First-principles data

Within r2SCAN+rVV10, the (110) tetragonal MgCdSn$_{2}$P$_{4}$ surface (I$\bar{4}$) (MgSnP$_{2}$-terminated, with CdSnP$_{2}$ beneath, from the bulk band edges) is found to have an ionization potential of 5.45 eV.
the (001) tetragonal Mn$_{2}$CoAl$_{3}$ surface (P4/mmm) (Al-terminated, with Co beneath and, on the other side, Mn-terminated, with Al and Mn beneath) was studied in DFT-r2SCAN, where its mean surface energy equals 1.95 J/m² and its mean tensile surface stress averaged over directions equals -1.2 N/m.